Cd₂VO₃(PO₄) [Cm, no. 8] by DFT-r2SCAN => m*h (26° off [101]) 1.2 mₑ, b-axis hole mass mh,b 3.0 mₑ, m*h (4° off [101̄]) 7.8 mₑ